Formula & Symmetry & Method & Electron band mass [mₑ] \\
\hline
trigonal K$_4$Hf$_5$O$_{12}$ & P-3m1 & DFT-r2SCAN & 1.30 \\
orthorhombic Ta$_2$Pt$_3$S$_8$ & Pbam & DFT-r2SCAN & 0.61 \\
chalcopyrite LiInTe2 & I-42d & r²SCAN+rVV10 & 0.28 \\
rhombohedral Na$_4$PmTm$_3$Te$_8$ & R-3m & r²SCAN+rVV10 & 0.49 \\
tetragonal K$_3$ZnH$_5$ & I4/mcm & DFT-r2SCAN & 0.80 \\
K2MgZr2S6 & C2/m & r²SCAN+rVV10 & 0.93 \\
KAcPtO3 & C2/m & DFT-r2SCAN & 0.40 \\
monoclinic magnesium wolframate & C2/c & DFT-r2SCAN & 4.70 \\